gas-phase reaction BH2(OMe) → BH(OMe) + H; PBE0-D3(BJ); r(B-H), leaving ligand, reactant geometry: 1.203 Å; Σ(Wiberg-Mayer bond orders) to the leaving ligand: 0.97; relaxed bond stiffness (inverse compliance) of the bond being cleaved: 357 N/m; q_Bader(LG), reactant (LG = leaving group): -0.64 e; electronic bond dissociation energy without fragment relaxation: 442 kJ mol⁻¹
the gas-phase reaction BH2(OH) → BH(OH) + H; PBE0-D3(BJ); r(B-H), leaving ligand, reactant geometry: 1.201 Å; Σ(Wiberg-Mayer bond orders) to the leaving ligand: 0.97; relaxed bond stiffness (inverse compliance) of the bond being cleaved: 362 N/m; q_Bader(LG), reactant (LG = leaving group): -0.65 e; electronic bond dissociation energy without fragment relaxation: 442 kJ mol⁻¹